* Mg2Ga4SnGeN8 [Amm2, #38]: DFT-PBEsol electron effective mass 0.14 m_e
* Fe2Co5Ni3 [P3m1, #156]: MACE-MPA-0 (machine-learned potential) bulk modulus 169 GPa
* Rb2PdI6 [I4/m]: DFT-HSE06 calculated E_gap 0.96 eV
* K3CrH6 [Fm-3m], (110) surface, 8.9 Å film: r²SCAN+rVV10 total magnetic moment per atom 0.30 μ_B/atom
* PtPd5 [C2/m], (010) surface, 4.1 Å film: r²SCAN+SOC (remark: doubtful: it includes the strain energy of another functional's geometry) specific surface energy 1.82 J/m²
* Cs2ZnF5 [P4/mmm, #123]: r²SCAN+SOC (remark: doubtful: the average over energy may be far from the value at the Fermi level itself, and can even change the other way) DOS near E_F (about ±0.4 eV) 0.510 states/eV per atom
* LiBaGaP2 [C2/m], (100) surface, 10.8 Å film: DFT-HSE06 calculated min. direct gap 1.221 eV
* Hf2Ni3Cu4 [C2/m], (001) surface, 6.0 Å film: SG4 DOS near E_F (about ±0.2 eV) 0.776 states/eV per atom
* ScSeCl [Pmmn, #59], two-dimensional (2D) nanosheet, N = 3 layers: r²SCAN+D3(BJ) electron effective mass 3.03 m_e
* MgLaCuGa2 [I-4m2]: DFT-r2SCAN unit-cell edge length a 4.324 Å, unit-cell edge length c 10.92 Å, density ρ 5.954 g/cc, avg. NN distance r_NN 2.707 Å, minimum distance between any two atoms 2.493 Å
* UPt [Cmcm, #63]: DFT-HSE06 calculated E_gap 0.00 eV; vs expt.: UPt (phase not stated): band gap = 0 eV (a metal, no gap)
* Bi4P4Te3S [Pm]: DFT-HSE06 calculated E_gap 0.00 eV
* Y6FeSn2 [P-62m, #189], (10-10) surface plane, 13.9 Å thick film: DFT-HSE06 (remark: doubtful: it includes the strain energy of another functional's geometry) specific surface energy 1.16 J/m²
* Heusler TiNi2Ga: DFT (LDA) DOS near E_F (about ±0.2 eV) 0.842 states/eV per atom, mean magnitude of the group velocity on the Fermi surface 2.749 10⁵ m/s
* Hf3Ni2Si2Ge2 [Cm, #8]: PET-OMat-S (machine-learned potential) ΔH_f -0.65 eV per atom
* trinickel silicide (Ni3Si) [Pm-3m, #221], Au_{Si} defect, with 11.1% gold: DFT (LDA) DOS near E_F (about ±0.4 eV) 0.900 states/eV per atom